Simulation summary

Crystal & Space group & Theory & Remark & Result \\
\hline
MgHgS2 & R3m & PET-MAD-S 1.6 (machine-learned potential) & - & Voigt–Reuss–Hill shear modulus 16.01 GPa; E_VRH 43.85 GPa; elastic constant C11 82.80 GPa; elastic constant C12 46.48 GPa; elastic constant C13 39.32 GPa; elastic constant C33 86.70 GPa \\
W5Ta & Cmmm & PET-OMat-S (machine-learned potential) & - & Voigt–Reuss–Hill shear modulus 119.5 GPa; E_VRH 313.1 GPa; Poisson's ratio (Hill) 0.311; longitudinal wave velocity of the polycrystalline aggregate 4.847 km s⁻¹; transverse elastic wave velocity in the polycrystal 2.541 km s⁻¹; Debye temperature derived from elastic moduli 332.7 K \\
CoCuAl2 & R3m & EAM (force field) & doubtful: it relaxed to a cell whose proportions differ from the given one's by over 8% & Voigt–Reuss–Hill shear modulus 34.78 GPa; E_VRH 92.19 GPa; elastic constant C11 138.1 GPa; elastic constant C12 63.06 GPa; elastic constant C13 57.94 GPa; elastic constant C33 158.2 GPa \\
LuNi2Ga2C & I4/mmm & SevenNet-0 (machine-learned potential) & - & Voigt–Reuss–Hill shear modulus 42.10 GPa; E_VRH 114.2 GPa; elastic constant C11 171.4 GPa; elastic constant C12 138.7 GPa; elastic constant C13 90.22 GPa; elastic constant C33 212.0 GPa \\
Pt3Pd4NiSi8 & Pm & MACE-MPA-0 (machine-learned potential) & - & Voigt–Reuss–Hill shear modulus 64.62 GPa; E_VRH 170.7 GPa; Poisson's ratio (Hill) 0.321; longitudinal wave velocity of the polycrystalline aggregate 5.165 km s⁻¹; transverse elastic wave velocity in the polycrystal 2.653 km s⁻¹; Debye temperature derived from elastic moduli 361.7 K \\
HfPtSi & F-43m & PET-OMat-S+D3(BJ) (machine-learned potential) & - & Voigt–Reuss–Hill shear modulus 72.54 GPa; E_VRH 190.0 GPa; elastic constant C11 247.6 GPa; elastic constant C12 125.9 GPa; elastic constant C44 81.59 GPa; Poisson's ratio (Hill) 0.310 \\
zinc-blende magnesium sulfide & - & DFT (PBE) & - & Voigt–Reuss–Hill shear modulus 19.77 GPa; E_VRH 53.04 GPa; elastic constant C11 70.02 GPa; elastic constant C12 48.41 GPa; elastic constant C44 29.62 GPa \\
Zn4SSeTe2 & P3m1 & MACE-MPA-0 (machine-learned potential) & - & Voigt–Reuss–Hill shear modulus 20.35 GPa; E_VRH 53.53 GPa; elastic constant C11 74.51 GPa; elastic constant C12 37.66 GPa; elastic constant C13 27.89 GPa; elastic constant C33 100.1 GPa \\
In2AlAs3 & I-4m2 & DFT (PBEsol) & - & Voigt–Reuss–Hill shear modulus 30.25 GPa; E_VRH 77.87 GPa; elastic constant C11 108.5 GPa; elastic constant C12 27.79 GPa; elastic constant C13 47.55 GPa \\
NaHgSc2Te4 & P4/mmm & PET-OMAD-S (machine-learned potential) & - & Voigt–Reuss–Hill shear modulus 22.51 GPa; E_VRH 59.41 GPa; elastic constant C11 110.2 GPa; elastic constant C12 19.86 GPa; elastic constant C13 31.23 GPa; elastic constant C33 110.0 GPa \\
Hg5Se2Te3 & Cm & Stillinger-Weber (force field) & - & Voigt–Reuss–Hill shear modulus 15.70 GPa; E_VRH 42.24 GPa \\
BaAg2Pb & R-3m & PET-OMat-S (machine-learned potential) & - & Voigt–Reuss–Hill shear modulus 12.50 GPa; E_VRH 33.02 GPa; elastic constant C11 61.41 GPa; elastic constant C12 32.95 GPa; elastic constant C13 17.38 GPa; elastic constant C33 35.75 GPa \\